Calculated properties

## wolframite-type MgO$_4$W in P2/c, No. 13, chlorine at an interstitial site (Cl$_\text{i}$)
the study of a defect (r2SCAN, against HSE06's band edges) results
defect formation energy (DFE) with E$_F$ at the center of the band gap, under defect-favoring growth conditions: 5.56 eV
mid-gap formation enthalpy ΔH$_f$ of the Cl interstitial (Δμ_Cl = 0 relative to the element): 4.36 eV

## Hf2GeSiO8 in I-4, interstitial Na
the study of a defect (r2SCAN, against HSE06's band edges) results
defect formation energy (DFE) with E$_F$ at the center of the band gap, under defect-favoring growth conditions: 4.00 eV
mid-gap formation enthalpy ΔH$_f$ of the Na interstitial (Δμ_Na = 0 relative to the element): 2.22 eV

## As$_5$Mg$_2$Sn$_2$Tl in C222, No. 21, germanium replacing thallium (Ge$_\text{Tl}$)
the study of a defect (r2SCAN+rVV10, against HSE06's band edges) results
defect formation energy (DFE) with E$_F$ at the center of the band gap, under defect-favoring growth conditions: -0.41 eV

## CdHg$_2$S$_2$Se in Cmc2$_1$, No. 36, hydrogen at an interstitial site (H$_\text{i}$)
the study of a defect (r2SCAN, against HSE06's band edges) results
defect formation energy (DFE) with E$_F$ at the center of the band gap, under defect-favoring growth conditions: 0.54 eV

## Ag$_3$Al$_5$S$_9$ in C2, No. 5, phosphorus replacing sulfur (P$_\text{S}$)
the study of a defect (r2SCAN+rVV10, against HSE06's band edges) results
defect formation energy (DFE) with E$_F$ at the center of the band gap, under defect-favoring growth conditions: 1.10 eV

## Cu2BeSiTe4 in Pc, interstitial H
the study of a defect (r2SCAN+rVV10, against HSE06's band edges) results
defect formation energy (DFE) with E$_F$ at the center of the band gap, under defect-favoring growth conditions: 1.42 eV

## Al$_2$Hg$_3$Li$_2$Mg$_2$S$_9$ in Cm, No. 8, phosphorus replacing sulfur (P$_\text{S}$)
the study of a defect (r2SCAN+rVV10, against HSE06's band edges, with one trapped carrier's self-interaction removed) results
defect formation energy (DFE) with E$_F$ at the center of the band gap, under defect-favoring growth conditions: 1.16 eV

## Al$_2$Mg$_3$N$_4$ in P6$_3$/mmc, No. 194, fluorine replacing nitrogen (F$_\text{N}$)
the study of a defect (r2SCAN, against HSE06's band edges) results
defect formation energy (DFE) with E$_F$ at the center of the band gap, under defect-favoring growth conditions: 0.14 eV

## Ac$_2$AlGaO$_6$ in Fm-3m, No. 225, vanadium replacing actinium
the study of a defect (r2SCAN, against HSE06's band edges) results
defect formation energy (DFE) with E$_F$ at the center of the band gap, under defect-favoring growth conditions: 3.14 eV

## AlBaLiTe$_3$ in Cmcm, No. 63, hydrogen at an interstitial site (H$_\text{i}$)
the study of a defect (r2SCAN, against HSE06's band edges) results
defect formation energy (DFE) with E$_F$ at the center of the band gap, under defect-favoring growth conditions: 1.35 eV
formation energy of interstitial H⁺ with the Fermi level at the valence band maximum: 0.52 eV

## BrCl$_3$GeMgSeZn in Pm, No. 6, sulfur replacing chlorine (S$_\text{Cl}$)
the study of a defect (r2SCAN+rVV10, against HSE06's band edges, with one trapped carrier's self-interaction removed) results
defect formation energy (DFE) with E$_F$ at the center of the band gap, under defect-favoring growth conditions: 0.29 eV

## BN in R3m, No. 160, beryllium replacing boron (Be$_\text{B}$)
the study of a defect (r2SCAN, against HSE06's band edges) results
defect formation energy (DFE) with E$_F$ at the center of the band gap, under defect-favoring growth conditions: -0.23 eV